Calculated properties

Calculations on the (11-20) rhombohedral Ti2AlC surface (R3m, no. 160) (thickness t = 7.6 Å) with PET-OMat-S (machine-learned potential) yield a surface energy of 2.27 J/m2.
With DFT (r2SCAN), we obtain for monoclinic Zr6N5O (C2/m, no. 12) a mean distance from N to its 6 nearest neighbours of 2.280 Å.
With DFT-PBEsol, we obtain for a neutral Rb vacancy in RbEuO2 (R-3m) (28-atom cell) a mean outward shift of the defect site's first shell of neighbours of 0.091 Å and a largest shift of a host atom of 0.108 Å.
Calculations on Ag2HgSiOSe3 (Cm) with DFT-PBEsol yield an energy of formation of -0.45 eV/atom.